Simulation summary

formula & system & theory & remark & log10 of the net rate per site in s⁻¹ at 250 °C, ignoring competing reactions & log10 of the net rate per site in s⁻¹ at 400 °C, ignoring competing reactions & log10 of the net rate per site in s⁻¹ at 550 °C, ignoring competing reactions \\
\hline
amorphous SiO2 with 4.1 OH per nm² & reaction MoF6 → MoF5* + F* at a full inhibitor layer of trimethoxy(propyl)silane (bound by Si(nPr)(OMe)3 + H* → SiC5H13O2* + CH4O; 2.8 per nm²), 1.45 nm² cell, gas at 10 Pa & transition-state theory on optB88-vdW//r²SCAN+rVV10 & not checked against measurements; an inhibitor lifts off the surface, over an unknown barrier; an unconfirmed saddle; includes a rearrangement of the surface; one patch of a glass that a learned potential made; the product can fall back, so it assumes a further step that takes 1 s; the slab has a lower form; with estimated vibrations & -14.3 & -13.9 & -13.5 \\